DFT results

compound & space group & system & functional & remark & result \\
\hline
tetragonal La-Mg-Ag compound LaMg2Ag4 & I4/mmm, #139 & in the SrMg2Ag4 lattice & r²SCAN & doubtful & electronic density of states near the Fermi level (within about 0.2 eV) 0.544 states/eV per atom \\
hexagonal Ti4O2PSe & P-6m2, #187 & - & LDA & doubtful: it includes the strain energy of another functional's geometry & enthalpy of formation -1.93 eV atom⁻¹ \\
monoclinic TiTeSe4 & C2/m, #12 & in the ZrTeSe4 lattice & rVV10 & without LO-TO splitting & top zone-centre optical mode 221 cm⁻¹ \\
CaLaAuGa & F-43m & - & HSEsol & without LO-TO splitting & top zone-centre optical mode 178 cm⁻¹ \\
WSnS4 & P-6m2 & - & LDA & doubtful: it includes the strain energy of another functional's geometry & enthalpy of formation -0.52 eV atom⁻¹ \\
Sc2CuAgSe4 & Cm & - & PBEsol & - & enthalpy of formation -1.08 eV atom⁻¹ \\
FePd2Cu & P4/mmm & -1.5% uniaxial strain along [001] & MACE-MPA-0 (machine-learned potential) & - & lowest zone-centre optic mode frequency (negative when imaginary) 105.5 cm⁻¹ \\
tetragonal copper oxide (CuO) & P4_2/mmc, #131 & [001] axis strained by +2.4%, remaining dimensions unchanged & PBEsol & - & electronic density of states near the Fermi level (within about 0.2 eV) 0.560 states/eV per atom; average vF 2.982 10⁵ m/s; intraband plasma frequency ωp (isotropic average) 3.620 eV; Drude ħω_p (ab-plane component) 3.019 eV; Drude plasma energy ħω_p along the c axis 4.593 eV; product of resistivity and electron mean free path, averaged over directions 12.19 10⁻¹⁶ Ω m² \\
cubic Zr-V-W compound ZrV4W & F-43m, #216 & under an applied pressure of 3 GPa & PBEsol & - & lowest zone-centre optic mode frequency (negative when imaginary) 153.2 cm⁻¹ \\
tetragonal Pd-Au-Al compound Pd4Au3Al & I4/mmm, #139 & - & PET-OMat-S (machine-learned potential) & - & volume per atom 16.1 Å³ per atom \\
Cs2PbSe2O8 & R-3m & - & DSH & - & computed band gap 7.06 eV \\
tetragonal Ta2Zr2GeSi & P4mm, #99 & - & PBEsol & - & lowest zone-centre optic mode frequency (negative when imaginary) 58.28 cm⁻¹ \\